Computed values

Within HSE06-D3//r2SCAN+rVV10, clean p(2×2) Ge(100) with tilted (buckled) surface dimers and adsorbed Br2 (coverage 0.78 per nm², reacted: split into 2 × Br (on Ge), 1 Br-Br bond opened) (remark: the same calculation in r2SCAN+rVV10 missed its lab check; other products may be lower) is found to have a reactive chemisorption energy, gas-phase reference (negative = exothermic) of -4.09 eV.

interstitial hydrogen near the Si(001)/SiO2 interface (model 3) (5.6 Å into the amorphous SiO2 from interface 1, bonded to 1 O at charge +1, bonded to 1 Si at charge -1, Fermi level at the VBM of Si, against H2 molecules) was studied in r2SCAN (remark: one site in one model; not checked against measurements), where its ΔEf, charge state +1 equals 1.14 eV.

Within r2SCAN (VASP), Tl replacing Ga at the coherent twin interface with (111) twin plane in gallium arsenide GaAs [#216] (a rotation twin, charge 0) is found to have a Bader charge on Tl at the site closest to the fault plane of 0.4 e, a minimum Tl–As separation for the site nearest the fault plane of 2.638 angstrom, a Tl off-site displacement (site nearest the fault plane) of 0.01 angstrom, a QTAIM charge of Tl at a site remote from the fault of 0.4 e, a smallest thallium–arsenic separation well away from the fault of 2.634 angstrom and an off-center displacement of Tl far from the fault of 0.00 angstrom.

the product-side complex on the gas-phase silylation pathway from RuCl2(CO)3 + Si2H6 to Ru(SiH3)Cl(CO)3 + SiH3Cl (singlet) was studied in ωB97X-D3(BJ), where its S_rel (298 K, 1 bar, separated reactants as zero) equals -164.6 J/(mol K), its Ru–Si bond length (additional bond between the reactants) equals 2.90 angstrom, its Ru-Si Mayer bond order (extra bond between the reactants) equals 0.23, its Ru–H bond length (additional bond between the reactants) equals 1.81 angstrom, its Ru-H Mayer bond order (extra bond between the reactants) equals 0.29 and its Hirshfeld fragment charge (first reactant) equals -0.01 e.

Within r2SCAN + Boltzmann transport with a constant relaxation time, the Ca-Au-Bi compound CaAuBi [#186] (r2SCAN structure) (remark: this method missed its lab check on Hall coefficients for a constant mean free path; without dispersion, so weakly bound layers or chains may lie too far apart; its Fermi surface is small, so slight doping could change this greatly; the mean Hall coefficient's sign depends on the scattering that is assumed; so anisotropic that a polycrystal's value can lie far from the mean) is found to have a 295 K ordinary Hall coeff. (low field, B along a, − for electrons, + for holes) of 17.1 ×10⁻¹⁰ m³/C, a low-field ordinary Hall coefficient RH at 295 K for B ∥ c of -149 ×10⁻¹⁰ m³/C and an ordinary Hall coefficient R0 in the weak-field limit at 295 K, averaged over directions (negative for electron-like carriers) of -38.4 ×10⁻¹⁰ m³/C.

the reaction TiCpNCl3* → TiCpNCl2* + Cl* on N/Ti-terminated TiN(100) was studied in RPBE//rev-vdW-DF2 (remark: this method puts whole depositions too far uphill), where its reaction energy with each species adsorbed separately equals -0.41 eV.

SiHF adsorbed on Mo(110) was studied in RPBE//rev-vdW-DF2 (remark: the same calculation in rev-vdW-DF2 missed its lab check), where its E_f [HF(g)/SiH4(g)/H2(g) reference] equals -2.41 eV.

Within HSE06 on r2SCAN geometries, the Si vacancy at the 90° Shockley partial in Si [Fd-3m] (Burgers vector 1/6⟨112⟩, line along ⟨110⟩, glide plane (111), core structure: glide set, with the single-period reconstruction, one defect per 15.4 Å of line) (remark: the same calculation in r2SCAN missed its lab check) is found to have a segregation energy to the dislocation for charge state 0, sign chosen so that positive means attraction of 2.73 eV.

The coherent twin boundary with (10-11) as the twin plane in Sc [#194] was studied in RPBE on r2SCAN geometries (remark: not checked against measurements), where its planar fault energy equals 94.3 mJ/m².

Within rev-vdW-DF2//r2SCAN+rVV10, the reaction CH3* + H* → CH4(g) (recombinative desorption) at the two atoms of one dimer (Si-CH3 and Ge-H) on silicon (001)-2x1 passivated with chlorine except at the sites involved (2.36 nm² cell) (remark: not checked against measurements; other bonds change too; the surface rearranged as it relaxed) is found to have a ΔE_rxn (to separated products) of 1.42 eV, a reaction energy (to the adsorbed products, before desorption) of 1.19 eV and a gaseous product desorption energy of 0.23 eV.

An ordered alloy with Ge substituting for 1 of 8 Al atoms in aluminum nitride AlN [#186] (wurtzite structure, neutral Al7GeN8 cell of symmetry P3m1, in shear on (10-10) along [-12-10], other stresses relaxed) was studied in r2SCAN (remark: run without spin, though a magnetic state lies lower at the highest stress), where its shear component of the Cauchy stress at an imposed shear strain of 1.4% equals 0.50 GPa, its shear component of the Cauchy stress at an imposed shear strain of 2.4% equals 1.40 GPa, its shear component of the Cauchy stress at an imposed shear strain of 3.5% equals 2.41 GPa, its shear component of the Cauchy stress at an imposed shear strain of 7% equals 5.98 GPa, its shear component of the Cauchy stress at an imposed shear strain of 10.5% equals 9.50 GPa and its shear component of the Cauchy stress at an imposed shear strain of 14% equals 12.6 GPa.

Within r2SCAN on r2SCAN+rVV10 geometries, a surface O atom (bonded to 2 Ga, and to In of the adsorbate; 0.4 Å below the adsorbate-free surface's top heavy atom) beside intact adsorbed InEt3 on pristine surface of amorphous InGaZnO4 (coverage 0.86 per nm²) (remark: one small patch, and a learned potential made the glass; at best metastable, as a reacted form is lower) is found to have a Bader charge on O in the ground state of -1.25 e and a Bader charge of O with the core hole (hole charge included) of -0.77 e.

the yttrium osmium boride YOsB2 [#62] (r2SCAN structure, axes b < a < c) was studied in LAK + Boltzmann transport with a constant mean free path (remark: not checked against measurements), where its orbital MR (B ⊥ I, Bλ = 100 T nm, three-axis average) equals 2.3 %, its orbital MR (B ⊥ I, Bλ = 1000 T nm, three-axis average) equals 66 %, its orbital magnetoresistance with field parallel to current (average of three axes, B times mean free path = 100 T nm) equals 1.2 % and its orbital magnetoresistance with field parallel to current (average of three axes, B times mean free path = 1000 T nm) equals 18 %.

Within HSE06 on r2SCAN geometries, an H atom (neighbours Ga at 1.58 Å (which has 4 O); nearest O at 2.56 and 2.61 Å; H at 2.16 Å) at an O vacancy holding two H (charge 0; as two H on metals; the missing O was bonded to 2 Ga and 1 Zn; nearest metals Ga at 1.9 Å, Zn at 1.9 Å, Ga at 2.2 Å, Ga at 2.8 Å and In at 3.6 Å) in amorphous phase of In-Ga-Zn-O with 2:1:1 cation stoichiometry (remark: such values missed their lab check, which had only other elements; a learned potential made the glass; includes a lasting rearrangement of the glass) is found to have a C_Q (e²qQ/h) of ²H of 0.072 MHz and an asymmetry parameter η of the electric field gradient tensor of 0.10.

the gas-phase dissociation Mo(O)MeCl⁻ → Mo(O)Me + Cl⁻ was studied in ωB97M-V//ωB97X-D3(BJ) (remark: not checked against measurements), where its dissociation energy (T = 0 K) equals 2.72 eV.

Bromine on the oxygen site (Br_O) in sapphire (Al2O3) (charge +1) was studied in r2SCAN (remark: such values missed their lab check, which had only other elements), where its mean initial-state Al 2p binding energy shift of 2 atoms at 2.2 Å from the defect centre, relative to the pristine crystal equals 0.54 eV and its mean initial-state Al 2p binding energy shift of 2 atoms at 2.3 Å from the defect centre, relative to the pristine crystal equals 0.72 eV.